{"compound": "the gas-phase dissociative ionization e⁻ + GaF3 → GaF2⁺ + F + 2 e⁻", "method": "PBE0-D3(BJ)//ωB97X-D3(BJ)", "remark": "not checked against measurements", "thermochemical threshold energy at 0 K [eV]": 14.25}
{"compound": "gaseous Ru(OMe)3", "system": "name: trimethoxoruthenium", "method": "ωB97M-V//ωB97X-D3(BJ)", "remark": "a ground state's spin is unsure", "Ru 4d share of the extra electron's orbital in the relaxed anion [%]": 76, "Ru 5s share of the extra electron's orbital in the relaxed anion [%]": 15, "O 2p share of the extra electron's orbital in the relaxed anion [%]": 6, "root-mean-square radius of the extra electron's orbital in the relaxed anion [Å]": 1.4}